Calculated properties

## amorphous oxide of In and Zn in the atomic ratio 1:3, In atom (bonded to 5 O; 3.15 Å from the defect) at an O vacancy holding two H (charge +2; as one H on metal and a hydroxyl; the missing O was bonded to 4 Zn; nearest metals Zn at 1.9 Å, Zn at 1.9 Å, Zn at 2.1 Å, Zn at 3.2 Å and Zn at 3.4 Å)
DFT (r2SCAN) results
remark: not checked against measurements; a learned potential made the glass; without the cell's charged background, about 0.2 eV higher per unit of positive charge; with the core hole its sign may differ
initial-state chemical shift of the In 1s binding energy from its mean in the defect-free film: 0.08 eV
initial-state In 1s core-level binding energy shift relative to the same atom in the defect-free structure: 0.17 eV

## amorphous In-Zn oxide (In:Zn = 2:1), In atom (bonded to 6 O; to 5 O without the defect; 3.80 Å from the defect) at interstitial H (charge +1; as a hydroxyl; nearest metals Zn at 2.3 Å, Zn at 2.4 Å, In at 2.7 Å, Zn at 2.9 Å and In at 2.9 Å)
DFT (r2SCAN) results
remark: not checked against measurements; a learned potential made the glass; without the cell's charged background, about 0.2 eV higher per unit of positive charge; with the core hole its sign may differ
initial-state chemical shift of the In 1s binding energy from its mean in the defect-free film: -0.36 eV
initial-state In 1s core-level binding energy shift relative to the same atom in the defect-free structure: 0.00 eV